Calculated properties

Compound	Space group	Case	Functional	Remark	Result	observed
GaYN₂	#115	-	PBE	-	hole effective mass (harmonic mean over directions) 1.492 m_e; G_H 35.14 GPa; VRH-averaged elastic modulus E 96.83 GPa; elastic constant C11 218.0 GPa; elastic constant C12 65.43 GPa	-
BGa₂AlN₄	#111	-	rSCAN	-	hole effective mass (harmonic mean over directions) 0.610 m_e	-
YAlN₂	#156	+3% biaxial strain in the (0001) plane, other dimensions held	PBEsol+SOC	doubtful	hole effective mass (harmonic mean over directions) 2.811 m_e	-
Zr2N2S	P-3m1	-	PBE	-	hole effective mass (harmonic mean over directions) 0.419 m_e	-
CdGeN2	R-3m	on the lattice of ZnGeN2	GLLB-SC	-	hole effective mass (harmonic mean over directions) 0.563 m_e	-
BPS₄ (boron thiophosphate)	#82	-	r2SCAN	-	hole effective mass (harmonic mean over directions) 0.558 m_e	-
Cd₂TiSnO₆	#146	-	PBEsol	-	hole effective mass (harmonic mean over directions) 1.248 m_e; G_H 47.06 GPa; VRH-averaged elastic modulus E 128.0 GPa; highest Gamma-point phonon wavenumber of the calculated cell 636.3 1/cm; formation energy referenced to the R-3 phases of CdTiO₃ and CdSnO₃ 26.93 meV atom⁻¹; polycrystalline Poisson's ratio ν (Hill average) 0.360	-
cubic zinc sulfide	-	at 10 GPa	revPBE+D3(BJ)	-	hole effective mass (harmonic mean over directions) 0.380 m_e	ZnS (zincblende, F-43m) at ambient pressure: hole mass 0.59 m_e (300 K)
GaP (gallium phosphide)	-	-2.4% biaxial strain in the (001) plane	LDA	-	hole effective mass (harmonic mean over directions) 0.204 m_e	unstrained GaP (cubic, F-43m): hole mass 0.6 m_e
zincblende beryllium selenide	-	-2.25% biaxial strain in the (001) plane	AM05	-	hole effective mass (harmonic mean over directions) 0.348 m_e	-
CsCl-type cesium iodide	-	-	SCAN	-	hole effective mass (harmonic mean over directions) 0.988 m_e	-
CdSnS₂	#115	-	rev-vdW-DF2	-	hole effective mass (harmonic mean over directions) 0.801 m_e	-
Sc₂GaN₃	#71	-	WC	-	hole effective mass (harmonic mean over directions) 0.435 m_e	-
fluorite cadmium fluoride	-	at 6 GPa	PBEsol	-	hole effective mass (harmonic mean over directions) 2.789 m_e	-
NaN₃ (sodium azide)	#166	+3% uniaxial strain along [0001]	LDA	-	hole effective mass (harmonic mean over directions) 2.030 m_e; strain energy per atom 3.458 meV atom⁻¹; axial stress under uniaxial loading (tensile positive) 2.957 GPa	-
AlB₂N₃	#119	+1% biaxial strain in the (100) plane, other dimensions held	PBEsol	doubtful	hole effective mass (harmonic mean over directions) 0.780 m_e	-
rock-salt BaS	Fm-3m	-	LDA	-	hole effective mass (harmonic mean over directions) 0.549 m_e	-
rocksalt barium telluride	#225	+1.5% uniaxial strain along [110]	WC	-	hole effective mass (harmonic mean over directions) 0.371 m_e	-
GaAl2PAs2	Cm	-	PBEsol	-	hole effective mass (harmonic mean over directions) 0.224 m_e; G_H 42.85 GPa; VRH-averaged elastic modulus E 108.2 GPa; polycrystalline Poisson's ratio ν (Hill average) 0.263; theoretical Vickers hardness (H_v, empirical model) 6.470 GPa	-
PtS (platinum(II) sulfide)	#131	-2.25% uniaxial strain along [001], other dimensions held	LDA	doubtful	hole effective mass (harmonic mean over directions) 0.294 m_e	-
zinc-blende CdTe	F-43m	-3% uniaxial strain along [111], other dimensions held	PBEsol	-	hole effective mass (harmonic mean over directions) 0.158 m_e; strain energy per atom 7.245 meV atom⁻¹; axial stress under uniaxial loading (tensile positive) -2.097 GPa	unstrained CdTe (F-43m): hole mass 0.72 m_e
ordered Na₁.₇₅Li₀.₂₅Se	#215	-	LDA	doubtful	hole effective mass (harmonic mean over directions) 0.715 m_e	-
ZrSiC2	R3m	-	r2SCAN	-	hole effective mass (harmonic mean over directions) 0.830 m_e	-
cadmoselite (cadmium selenide)	-	at 2 GPa	GLLB-SC	-	hole effective mass (harmonic mean over directions) 0.265 m_e	CdSe (P63mc) at ambient pressure: hole mass 0.6 m_e
ZnSiN₂ (zinc silicon nitride)	#160	-	PBE+D3(BJ)	-	hole effective mass (harmonic mean over directions) 0.588 m_e; G_H 91.11 GPa; VRH-averaged elastic modulus E 233.6 GPa; elastic constant C11 324.7 GPa; elastic constant C12 113.8 GPa	-
ordered CdTe₀.₂₅S₀.₇₅	#8	-	PBEsol	-	hole effective mass (harmonic mean over directions) 0.214 m_e; G_H 15.66 GPa; VRH-averaged elastic modulus E 42.83 GPa; highest Gamma-point phonon wavenumber of the calculated cell 279.0 1/cm; formation energy referenced to the P63mc phases of CdS and CdTe 33.63 meV atom⁻¹; polycrystalline Poisson's ratio ν (Hill average) 0.367	-
LuAsO4	I41/amd	-	r2SCAN	doubtful	hole effective mass (harmonic mean over directions) 2.377 m_e	-
cubic perovskite rubidium zinc fluoride	#221	on the lattice of KZnF3	r2SCAN	doubtful	hole effective mass (harmonic mean over directions) 1.113 m_e	-
Al₃PSb₂	#119	+2.25% shear strain between [001] and [100]	revPBE+D3(BJ)	-	hole effective mass (harmonic mean over directions) 0.219 m_e	-
rocksalt magnesium selenide	-	-	PBEsol	-	hole effective mass (harmonic mean over directions) 0.344 m_e; G_H 44.37 GPa; VRH-averaged elastic modulus E 108.5 GPa; elastic constant C11 127.3 GPa; elastic constant C12 33.97 GPa	-
NaInS₂	#166	-	optB88-vdW	-	hole effective mass (harmonic mean over directions) 0.812 m_e	-
ordered In₀.₅Sc₀.₅N	#115	-	revPBE	-	hole effective mass (harmonic mean over directions) 1.186 m_e; G_H 43.00 GPa; VRH-averaged elastic modulus E 115.3 GPa; elastic constant C11 203.3 GPa; elastic constant C12 59.28 GPa	-